Ag4P2S7 (space group C2/c) was studied in DFT (r2SCAN), where its average Bader charge of Ag equals 0.48 e, its average Bader charge of P equals 1.47 e and its average Bader charge of S equals -0.70 e.
HfSbAs (space group P4/nmm) was studied in DFT (r2SCAN), where its average Bader charge of Hf equals 1.59 e, its average Bader charge of Sb equals -0.91 e and its average Bader charge of As equals -0.69 e.
Within DFT (r2SCAN), Ga5Sn4 (space group I4/mmm) is found to have an average Bader charge of Ga of -0.04 e and an average Bader charge of Sn of 0.05 e.
FeRuIrSi (space group F-43m) was studied in DFT (r2SCAN), where its average Bader charge of Fe equals 0.80 e, its average Bader charge of Ru equals -0.46 e, its average Bader charge of Ir equals -1.17 e and its average Bader charge of Si equals 0.83 e.